According to r2SCAN, HfN (space group Fm-3m) has a Bader charge of Hf (on the site beside 6 N) of 1.98 e and a Bader charge of N (on the site beside 6 Hf) of -1.98 e.
According to r²SCAN+rVV10, wurtzite GaN with Sr on 25% of the cation sites and Hf on 25% of the cation sites (stress-free, one quasi-random Ga24Sr12Hf12N48 cell, single domain) (remark: this method missed its lab check) has a piezoelectric constant d33,f of a clamped film (along c) of 12.35 pm/V.
At the r²SCAN with semicore states level, an In atom (bonded to 5 O at 2.07 to 2.17 Å) (the lower in coupling of 2 such) in amorphous oxide with a metal composition of In:Ga:Zn = 5:1:3 (quenched, defect-free, sample ID 4) (remark: such values missed their lab check, which had only other elements; a learned potential made the glass; the sign means little, as η is near 1) shows a quadrupole coupling C_Q of ¹¹⁵In of 216 MHz.
At the ωB97M-V without VV10//ωB97X-D3(BJ) level, gaseous CuCl(CO) (name: carbonylchlorocopper) (remark: not checked against measurements) shows a mean static electronic polarizability of 7.79 Å³.
At the PBEsol on r²SCAN geometries level, the stacking fault on (110) in MoSi2 (space group I4/mmm) (with a shift of 1/4[1-11], under 3% compressive strain along the plane's normal, counting the work against that constant stress) (remark: the same calculation in r2SCAN missed its lab check) shows a fault energy of 164 mJ/m².
At the rev-vdW-DF2 level, dissociation of adsorbed OH into H* and O* on Rh(211) at an O precoverage of 7.5 nm⁻² (lateral cell area: 1.07 nm²) (remark: this method missed its lab check on clean surfaces' barriers) shows an activation barrier from the adsorbed reactant of 1.22 eV, a reverse activation barrier from the separately adsorbed products of 0.35 eV and an energy of the transition state less that on the clean surface, both relative to the gas of 0.78 eV.
At the r²SCAN+rVV10 level, the etch step *WO2 + *Cl → WO2Cl(g) (the W is an adatom, and takes Cl from the terrace) on W(110) at a terrace loading of 5.3 Cl/nm² (A = 1.13 nm² per surface cell) (remark: not checked against measurements; the open-shell product is less sure) shows an overall barrier (largest rise from any state to a later one, desorption included) of 5.37 eV.
At the HSE06 on r²SCAN geometries level, an H atom (neighbours Ga at 1.76 Å (which has 5 O), In at 2.02 Å (5 O); nearest O at 2.46 and 2.56 Å) at an O vacancy holding one H (charge -1; as H on metal; the missing O was bonded to 2 In and 1 Ga; nearest metals Zn at 1.5 Å, In at 1.9 Å, Zn at 2.1 Å, Zn at 2.6 Å and Ga at 3.0 Å) in amorphous InGaZnO4 (cooled at 270 K/ps) (remark: such values missed their lab check, which had only other elements; a learned potential made the glass; metals trap two of the electrons, and in HSE06 such forms are almost never as stable as charge +1; includes a lasting rearrangement of the glass) shows a quadrupole coupling C_Q of ²H of 0.063 MHz and a field-gradient asymmetry η of 0.04.
At the HSE06 level, $\mathrm{Mg_{Si}}$–$\mathrm{V_{N}}$ in beta-Si$_{3}$N$_{4}$ (charge -2, spin 1/2, on the N site with 3 Si at a mean 1.73 Å, about Cs symmetry, nucleus: N with 3 Si at 1.72 to 1.78 Å, 1.78 Å from the atom with the most spin) shows an isotropic ¹⁴N hyperfine coupling a of 7.94 MHz, an axial ¹⁴N hyperfine coupling b (A∥ = a + 2b) of 0.62 MHz, a quadrupole coupling eQVzz/h of ¹⁴N of -2.36 MHz, a field-gradient asymmetry η of 0.06, a net spin on the atom (in its Voronoi cell) of 0.011 electrons and a net s spin on the atom (in its PAW sphere) of 0.002 electrons.
According to r2SCAN, a Zn atom (neighbours O at 1.93, 1.94, 1.96 and 1.99 Å; nearest metal Ga at 3.02 Å; 4.93 Å from the defect) at an O vacancy (charge +1; the missing O was bonded to 2 Ga and 2 Zn; nearest metals Ga at 2.2 Å, Ga at 2.3 Å, Zn at 2.4 Å, Zn at 2.6 Å and Ga at 3.5 Å) in amorphous GaZnO_x (Ga/Zn = 2/1) (remark: not checked against measurements; a learned potential made the glass; the isotropic part lacks core polarization; this form is never the stable one in HSE06) has an isotropic ⁶⁷Zn hyperfine coupling of 9.9 MHz, a principal ⁶⁷Zn hyperfine value (smallest in size) of 9.3 MHz, a principal ⁶⁷Zn hyperfine value (middle in size) of 9.4 MHz and a principal ⁶⁷Zn hyperfine value (largest in size) of 11.0 MHz.
According to r²SCAN ΔSCF on r²SCAN+rVV10 geometries, a C atom (in C13H17HfO4; bonded to H, 2 C and Hf; C-C 1.48 to 1.54 Å, C-Hf 2.29 Å) of the adsorbed product of the step O-Hf(MeCp)2(OMe)* + O3 → O-Hf(MeCp)(OMe)(MeCpO3)* (earlier: Hf(MeCp)2Me(OMe) binds at O-H and loses Me as CH4) on α-cristobalite SiO2(101) with 4.9 single silanols per nm² (coverage 0.61 per nm²) (remark: not checked against measurements; the product may have lower forms) has a core-level C 1s binding-energy shift (relative to C bonded to H, 2 C and Hf in gaseous Hf(MeCp)2Me(OMe), 1.42, 1.42 and 2.50 Å from its heavy neighbours) of -0.56 eV, an initial-state part of the C 1s shift (relative to C bonded to H, 2 C and Hf in gaseous Hf(MeCp)2Me(OMe), 1.42, 1.42 and 2.50 Å from its heavy neighbours) of 0.07 eV and a final-state (screening) part of the C 1s shift (relative to C bonded to H, 2 C and Hf in gaseous Hf(MeCp)2Me(OMe), 1.42, 1.42 and 2.50 Å from its heavy neighbours) of -0.63 eV.
At the DD-r²SCAN level, interstitial H next to interstitial O in monoclinic ZrO2 (space group P21/c) (in its lowest form at each charge) (remark: not checked against measurements) shows a relaxation volume (charge +1, Fermi level at the valence band top) of 2.2 Å³, a relaxation volume (charge +1, Fermi level at the conduction band bottom) of 2.5 Å³, a slope of the formation energy with tensile biaxial strain in the (001) plane (charge +1, Fermi level at the valence band top) of -43 meV/% and a slope of the formation energy with tensile strain under uniaxial stress along [100] (charge +1, Fermi level at the valence band top) of 35 meV/%.
At the optB88-vdW//r²SCAN+rVV10 level, (1,3-cyclohexadiene)(p-cymene)ruthenium adsorbed on a-HfO$_{2}$ slab with 6.7 surface OH per nm² (slab cell with a surface area of 1.19 nm²) (remark: not checked against measurements; one patch of a glass that a learned potential made) shows a molecular adsorption energy (negative if bound) of -1.60 eV.
At the r2SCAN level, Si on Ga's site next to interstitial H in CuAu-I ordered InGaAs2 (space group P-4m2) (In and Ga in alternate (001) planes (the real alloy is mostly random), charge 0, Cs symmetry, local vibrational mode: the highest of 5, mainly a stretch of Si-H) shows an isotope shift of the harmonic wavenumber (D in place of the defect's H) of -549.4 cm-1, a harmonic H/D wavenumber ratio (D in place of the defect's H) of 1.393 and an isotope shift of the harmonic wavenumber (³⁰Si in place of ²⁸Si at the defect's Si) of -1.9 cm-1.
According to PBE0-D3(BJ)//ωB97X-D3(BJ), the gas-phase dissociative electron attachment e⁻ + InBr3(SMe2) → InBr2(SMe2)⁻ + Br (remark: not checked against measurements) has a thermochemical threshold energy at 0 K of 0.61 eV.
According to HSE06, $\mathrm{In_{La}}$–$\mathrm{V_{La}}$ in hexagonal La$_{2}$O$_{3}$ (most stable configuration on the diffusion path) (remark: a rival form or path lies close; not checked against measurements) has a relaxation volume (charge -3, Fermi level at the valence band top) of 6.7 Å³ and a relaxation volume (charge -3, Fermi level at the conduction band bottom) of 4.2 Å³.